{"compound": "Sb4Se3", "space_group": "R-3m", "method": "r2SCAN+D3(BJ)", "lowest optical phonon at the zone centre (negative if imaginary) [cm⁻¹]": 26.78}